## La2Rh3Ir2B4 in Fmmm
r2SCAN results
mean Bader charge (La): 1.58 e
mean Bader charge (Rh): -0.50 e
mean Bader charge (Ir): -0.59 e
mean Bader charge (B): -0.12 e

## Ca₃Sn₄ in Immm
r2SCAN results
mean Bader charge (Ca): 1.38 e
mean Bader charge (Sn): -1.03 e

## Li2ScSbSe4 in P2/m
r2SCAN results
mean Bader charge (Li): 0.91 e
mean Bader charge (Sc): 1.81 e
mean Bader charge (Sb): 1.11 e
mean Bader charge (Se): -1.18 e

## LaNi4Sn6 in Fmm2
r2SCAN results
mean Bader charge (La): 1.39 e
mean Bader charge (Ni): -0.38 e
mean Bader charge (Sn): 0.02 e

## SrCaAu₂P₂ in P3̄m1
r2SCAN results
mean Bader charge (Sr): 1.47 e
mean Bader charge (Ca): 1.48 e
mean Bader charge (Au): -0.65 e
mean Bader charge (P): -0.83 e

## YIr₃Ge₂ in P6/mmm
r2SCAN results
mean Bader charge (Y): 1.90 e
mean Bader charge (Ir): -0.90 e
mean Bader charge (Ge): 0.40 e

## La₄CoCu₃ in Pmm2
r2SCAN results
mean Bader charge (La): 1.10 e
mean Bader charge (Co): -1.15 e
mean Bader charge (Cu): -1.09 e

## PbZr(PO4)2 in C2/m
r2SCAN results
mean Bader charge (Pb): 1.59 e
mean Bader charge (Zr): 2.80 e
mean Bader charge (P): 3.89 e
mean Bader charge (O): -1.52 e

## TiIr in Cmcm
r2SCAN results
mean Bader charge (Ti): 1.57 e
mean Bader charge (Ir): -1.57 e

## Ca3BN3 in P63/m
r2SCAN results
mean Bader charge (Ca): 1.43 e
mean Bader charge (B): 2.08 e
mean Bader charge (N): -2.12 e

## Au₄Zn₂Ga in Cmcm
r2SCAN results
mean Bader charge (Au): -0.50 e
mean Bader charge (Zn): 0.64 e
mean Bader charge (Ga): 0.70 e

## YbUTe₄ in Imm2
r2SCAN+rVV10 results
mean Bader charge (Yb): 1.57 e
mean Bader charge (U): 1.71 e
mean Bader charge (Te): -0.82 e

## YPTeSe3 in P-1
r2SCAN+rVV10 results
mean Bader charge (Y): 1.93 e
mean Bader charge (P): 0.31 e
mean Bader charge (Te): -0.39 e
mean Bader charge (Se): -0.62 e

## Zr2ZnAl3 in P63/mmc
r2SCAN results
mean Bader charge (Zr): 1.01 e
mean Bader charge (Zn): -1.21 e
mean Bader charge (Al): -0.27 e

## LaTa2Ir2 in I4/mmm
r2SCAN results
mean Bader charge (La): 1.52 e
mean Bader charge (Ta): 1.22 e
mean Bader charge (Ir): -1.98 e

## CuInW₂O₈ in C2/c
r2SCAN results
mean Bader charge (Cu): 1.00 e
mean Bader charge (In): 2.07 e
mean Bader charge (W): 3.06 e
mean Bader charge (O): -1.15 e